DFT results

gaseous Co(OAc)3, name: tris(acetato)cobalt | ωB97M-V//ωB97X-D3(BJ) | change in the cation's energy on relaxing from the neutral's geometry: -0.21 eV
gaseous Cu(nacnac)(NCMe), name: (acetonitrile)(N,N'-dimethyl-2,4-pentanediiminato)copper | ωB97M-V//ωB97X-D3(BJ) | change in the cation's energy on relaxing from the neutral's geometry (the cation is rearranged): -0.54 eV
gaseous CrO2(OH)(OtBu), name: (tert-butoxo)(hydroxo)dioxochromium | ωB97M-V//ωB97X-D3(BJ) (remark: the ion is at best metastable) | change in the cation's energy on relaxing from the neutral's geometry: -0.75 eV